[PBEsol] CoPdSi2 (P21), (100) surface, 9.2 Å film: surface energy = 1.12 J m-2
[LDA] (11-20)-oriented Al1 N1 Ti2 surface (P63/mmc), t_film = 4.5 Å (remark: doubtful: it includes the strain energy of another functional's geometry): surface energy = 2.55 J m-2
[rev-vdW-DF2] (100)-oriented ordered TiSi0.5Ge1.5 surface (C2), t_film = 6.5 Å (remark: doubtful: it includes the strain energy of another functional's geometry): surface energy = 1.61 J m-2
[PBE] aurostibite (gold diantimonide), (001) face, t_film = 10.0 Å (remark: doubtful: it includes the strain energy of another functional's geometry): surface energy = 0.45 J m-2
[PET-OMat-S (machine-learned potential)] PtNiCu2 (C2/m), (010) surface, 5.3 Å film: surface energy = 1.99 J m-2
[MACE-MPA-0 (machine-learned potential)] (11-20)-oriented ordered Ga0.5In0.5As0.5Sb0.5 surface (P3m1), t_film = 6.6 Å: surface energy = 0.40 J m-2
[PBEsol] PtNiGe (I-4m2), (100) surface, 9.7 Å film (remark: doubtful: it includes the strain energy of another functional's geometry): surface energy = 1.52 J m-2
[revPBE+D3] (110)-oriented chalcopyrite copper indium diselenide surface, t_film = 10.2 Å (remark: doubtful: it includes the strain energy of another functional's geometry): surface energy = 0.65 J m-2
[PBEsol] RhTe2 (Pa-3), (001) surface, 9.6 Å film: surface energy = 0.59 J m-2
[PBEsol] (110)-oriented zincblende titanium monocarbide surface, t_film = 6.7 Å: surface energy = 2.07 J m-2; vs measured: TiC (Fm-3m): mean surface energy = 1.19 J/m² (face)
[MACE-MPA-0 (machine-learned potential)] (100)-oriented monoclinic aluminium niobate surface, t_film = 17.4 Å: surface energy = 1.43 J m-2
[PBEsol] (111)-oriented fluorite-type nickel disilicide surface, t_film = 18.7 Å: surface energy = 1.23 J m-2
[PBEsol] (010)-oriented ordered W0.2Mo0.8 surface (Fmmm), t_film = 4.4 Å: surface energy = 3.06 J m-2
[PET-OMat-S (machine-learned potential)] (11-20)-oriented ordered Sc0.5Ga0.5N surface (P3m1), t_film = 5.1 Å: surface energy = 1.42 J m-2
[PBEsol] insoluble anhydrite (calcium sulphate), (001) face, t_film = 3.5 Å: surface energy = 0.40 J m-2
[LDA] CdZn4Te5 (R3m), (11-20) surface, 6.5 Å film (remark: doubtful: it includes the strain energy of another functional's geometry): surface energy = 0.47 J m-2
[rigid-ion Morse (force field)] (100)-oriented Li2 Mg1 O4 Zr1 surface (I-4m2), t_film = 8.4 Å: surface energy = 1.35 J m-2
[PBE] (110)-oriented Co2 Mo1 Ta1 surface (Pmmm), t_film = 8.6 Å (remark: doubtful: it includes the strain energy of another functional's geometry): surface energy = 2.69 J m-2
[PET-OMAD-S (machine-learned potential)] WC-type NbN (P-6m2), (11-20) surface, 7.4 Å film: surface energy = 2.84 J m-2
[r2SCAN] (001)-oriented Hf1 Si6 Ta2 surface (C222), t_film = 6.6 Å: surface energy = 2.47 J m-2
[r2SCAN] zinc-blende AlAs (F-43m), (110) surface, 14.1 Å film (remark: doubtful: it includes the strain energy of another functional's geometry): surface energy = 0.87 J m-2
[PBEsol] CoB (Cmcm), (010) surface, 7.1 Å film: surface energy = 2.90 J m-2
[PBE] (100)-oriented η2-AlCu surface, t_film = 15.9 Å: surface energy = 1.48 J m-2
[PBEsol] (110)-oriented fluorite-type lutetium dihydride surface (Fm-3m), t_film = 3.5 Å: surface energy = 1.32 J m-2